Computed values

According to r²SCAN, Hf₂BSe (No. 166) has a width of hyperbolic range of 0.54 eV and a mean interband ε2 from 800 to 2500 nm of 3.6.
At the r²SCAN level, MoPd2Au (P4/mmm) shows a width of hyperbolic range of 0.00 eV and a mean interband ε2 from 800 to 2500 nm of 42.
According to r²SCAN, La2Pt5Zn5 (Pmmm) has a width of hyperbolic range of 0.00 eV and a mean interband ε2 from 800 to 2500 nm of 39.
According to r²SCAN, VCrRh2 (P4/mmm) has a width of hyperbolic range of 0.00 eV and a mean interband ε2 from 800 to 2500 nm of 66.
According to r²SCAN, Ca₂TaPt₃Si₄ (No. 115) has a width of hyperbolic range of 0.00 eV and a mean interband ε2 from 800 to 2500 nm of 29.
According to r²SCAN, Y₃CoC₄ (No. 2) has a width of hyperbolic range of 0.00 eV and a mean interband ε2 from 800 to 2500 nm of 28.
At the r²SCAN level, Ga₄Al₃ (No. 176) shows a width of hyperbolic range of 0.00 eV and a mean interband ε2 from 800 to 2500 nm of 107.
According to r²SCAN, NdNiSb₂ (No. 129) has a width of hyperbolic range of 0.00 eV and a mean interband ε2 from 800 to 2500 nm of 38.
According to r²SCAN, LaCuIn₅ (No. 123) has a width of hyperbolic range of 0.00 eV and a mean interband ε2 from 800 to 2500 nm of 50.
According to r²SCAN, NbAuZn₂ (No. 123) has a width of hyperbolic range of 0.00 eV and a mean interband ε2 from 800 to 2500 nm of 32.
According to r²SCAN, Au₂AgSn (No. 59) has a width of hyperbolic range of 0.00 eV and a mean interband ε2 from 800 to 2500 nm of 43.
At the r²SCAN level, BaPd₄Ga₆ (No. 187) shows a width of hyperbolic range of 0.00 eV and a mean interband ε2 from 800 to 2500 nm of 55.